Simulation summary

Crystal	Space group	System	Functional	Result
Ga₆N₅P	Cm	+4.5% biaxial strain in the (001) plane	DFT-PBEsol	energy relative to the unstrained cell 43.17 meV/atom; mean in-plane stress, positive in tension 11.56 GPa
AlIn₃P₂As₂	R3m	-	DFT-PBE	formation energy -0.29 eV per atom